| Formula | Space group | Case | Functional | Remark | Result |
|---|---|---|---|---|---|
| SrLa$_{2}$ | I4/mmm, no. 139 | - | AM05 | - | elastic Debye temperature 151.4 K |
| Rb$_{2}$MgCl$_{2}$Br$_{2}$(100) | I4/mmm, no. 139 | 12.5 Å film | DFT-HSE06 | - | surface energy 0.19 J/m2 |
| CeNiB4 | I4/mmm | Ba substituting for Ce (21-fold site), 1 in 4 | DFT-PBEsol | - | substitution energy 2.88 eV |
| Ti$_{3}$MoGa$_{2}$(110) | P4/mmm, no. 123 | 9.0 Å film | DFT-PBEsol | - | surface energy 2.06 J/m2 |
| FeRh$_{2}$Al$_{8}$ | Immm, no. 71 | - | MACE-MPA-0 (machine-learned potential) | not the ground state; without LO-TO splitting | highest zone-center phonon frequency 386 cm-1 |
| Hf$_{3}$S$_{4}$Te$_{2}$ | C2/m, no. 12 | Nb atom occupying a Hf lattice site (Nb$_{\mathrm{Hf}}$) (5-fold site), 1 in 9 | HSE06+D3(BJ) | - | substitution energy 2.61 eV |
| CdGeO$_{3}$ perovskite(100) | Pnma, no. 62 | 10.6 Å film | DFT-HSE06 | - | electron affinity 4.10 eV |
| ZrCr$_{6}$Ge$_{6}$ | P6/mmm, no. 191 | - | PET-OMat-S (machine-learned potential) | - | shear modulus (Hill average) 102.0 GPa; Young's modulus (Hill average) 252.3 GPa; elastic constant C11 277.4 GPa; elastic constant C12 89.41 GPa; elastic constant C13 89.65 GPa; elastic constant C33 351.3 GPa |
| V$_{4}$AgGaC$_{2}$ | P-6m2, no. 187 | - | MACE-MPA-0 (machine-learned potential) | - | lowest optical phonon at the zone centre (negative if imaginary) 66.04 cm⁻¹ |
| SrAuSn2 | Cmcm | - | v2-sregTM | doubtful | density of states within about 0.2 eV of the Fermi level 0.316 states/eV per atom |
| La$_{2}$AuGe | - | (110)-oriented film, about 10 Å thick (on the ordered crystal's own axes), with Y for the outermost La | DFT-HSE06 | - | density of states within about 0.2 eV of the Fermi level 0.674 states/eV per atom |
| TiAl$_{3}$ | R-3m, no. 166 | neutral Ti-site vacancy (V$_{\mathrm{Ti}}$), 36-atom cell | DFT-r2SCAN | - | density of states within about 0.4 eV of the Fermi level 0.502 states/eV per atom |
| Fe3Ga | I4/mmm | - | DFT (LDA) | - | net magnetic moment 1.42 μB/atom |
| MnPt$_{3}$Al$_{2}$ | P4/mmm, no. 123 | Co atom occupying a Pt lattice site (Co$_{\mathrm{Pt}}$) (next to 8 Al and 4 Pt), 1 in 12 | PET-OMat-S (machine-learned potential) | - | substitution energy 0.67 eV |
| SrPd$_{3}$Si | C2/m, no. 12 | - | DFT-r2SCAN | - | lattice constant a 8.469 Å; lattice constant b 8.481 Å; lattice constant c 5.269 Å |
| La2OSe2 | Cmc21 | - | DFT-r2SCAN | doubtful | hole mass (harmonic mean over directions) 0.980 m_e |
| MgCd$_{5}$S$_{6}$ | P3m1, no. 156 | neutral Cd-site vacancy (V$_{\mathrm{Cd}}$) (site 5 of 5), 48-atom cell | DFT-r2SCAN | - | mean outward shift of the defect site's first shell of neighbours -0.083 Å; largest shift of a host atom 0.186 Å |
| Cd2Zn3S5 | C2 | Al substituting for Zn (site 2 of 2), 1 in 9 | BEEF-vdW | doubtful: it includes the strain energy of another functional's geometry | substitution energy 0.38 eV |
| LaCu$_{4}$P$_{3}$ | P4/mmm, no. 123 | As atom occupying a P lattice site (As$_{\mathrm{P}}$) (4-fold site), 1 in 12 | DFT-HSE06 | - | density of states within about 0.4 eV of the Fermi level 0.253 states/eV per atom |
| BaSi | Pnma, no. 62 | neutral Ba-site vacancy (V$_{\mathrm{Ba}}$), 32-atom cell | DFT-r2SCAN | - | mean outward shift of the defect site's first shell of neighbours 0.084 Å; largest shift of a host atom 0.158 Å |
| Ni$_{7}$Cu$_{2}$ | P-31m, no. 162 | - | DFT-PBEsol | - | elastic constant C13 125.0 GPa; elastic constant C33 396.3 GPa; elastic constant C44 78.98 GPa; largest spin moment on one atom 0.551 μB; Poisson's ratio (Hill average) 0.309; longitudinal speed of sound in a polycrystal 6.027 km/s |
| GeSeTe | P2$_{1}$/m, no. 11 | two-dimensional crystal, 1 layer | r²SCAN+rVV10 | - | electron affinity 4.43 eV |
| IrPt(100) | P4/nmm, no. 129 | 6.8 Å film | DFT-HSE06 | - | density of states within about 0.2 eV of the Fermi level 0.958 states/eV per atom |
| CaLaCo$_{4}$As$_{4}$ | P4/mmm, no. 123 | - | DFT (LDA) | doubtful: it includes the strain energy of another functional's geometry | formation energy -0.70 eV/atom |